Calculations on a neutral Se vacancy (site 2 of 3) in Bi2Sb2Se3Te3 in Cm (30-atom cell) with r²SCAN+D3(BJ) yield an average displacement of first-nearest-neighbor atoms away from the defect site of -0.112 Å and a largest host-atom relaxation distance of 0.594 Å.

With HSE06, we obtain for an ultrathin sheet of indium monoselenide a computed max. energy gap near E_F of 2.209 eV and a computed energy separation between the highest filled and lowest empty states of 2.209 eV.

Calculations on an ultrathin sheet of nickel phosphorus trisulfide in C2/m, #12 (2-layer slab) with LDA (remark: not the ground state) yield a density of states within about 0.2 eV of the Fermi energy of 0.645 states/eV per atom and a largest atomic spin magnetic moment of 0.000 μ_B.

With RPBE, we obtain for SnGeSi2O8 in Cmmm, #65 a computed max. energy gap near E_F of 1.989 eV and a computed energy separation between the highest filled and lowest empty states of 1.989 eV.

With PET-OMAD-S (machine-learned potential), we obtain for the neutral silicon vacancy in EuGe2-type calcium disilicide (Ca-rich limit, 27-atom supercell) a defect formation enthalpy ΔH_f of 0.0 eV.

With PBEsol, we obtain for the (111) facet of α-iron (10.5-Å-thick slab) (remark: doubtful) a minimum interatomic distance of 2.304 Å.

Calculations on SrInSn in P63/mmc with HSE06 yield a computed E_gap of 0.0 eV.

With PBE, we obtain for Pb4TeS3 in Pm-3m, #221 a maximum phonon frequency at Γ (simulation cell) of 112.7 1/cm.

With PBEsol, we obtain for a bromine atom occupying a tellurium lattice site in PbSnSeTe in R3m, #160 (substituted fraction x = 1/7) an a-axis lattice constant of 4.383 Å and a ⟨d⟩ from the doped site to its 6 NNs of 3.253 Å.

With PBE, we obtain for a lead atom occupying an arsenic lattice site (site 2 of 2) in titanium arsenide in P63/mmc, #194 (substituted fraction x = 1/16) a substitutional energy of 2.1 eV.

Calculations on the (100) facet of lithium cobalt phosphate in I-4, #82 (7.1-Å-thick slab) with PBEsol (remark: doubtful) yield a surface energy σ of 0.7 J/m2.

Calculations on the (110) facet of zircon-type lanthanum vanadate (7.9-Å-thick slab) with PBEsol yield a CBM depth below vacuum of 4.3 eV.

With PBE+D3(BJ), we obtain for an ultrathin sheet of antimony telluride in Pnma, #62 (thickness 1 layer) a nearest-neighbor distance averaged over all atoms of 2.920 Å, a thickness between the outermost atoms of 6.586 Å, an a-axis lattice constant of 4.234 Å and a b of 10.35 Å.

With PW91, we obtain for Ba2HfZrO6 in P4/mmm, #123 a bulk elastic modulus of 154 GPa.

With PBE, we obtain for an arsenic atom occupying a selenium lattice site in a sheet of Ga2SeS (substituted fraction x = 1/8) a cell spin magnetic moment of 1 μ_B and a largest atomic spin magnetic moment of 0.160 μ_B.

Calculations on In2AlGa3As6 in C2, #5 with PBEsol yield a volume per atom of 24 Å3/atom.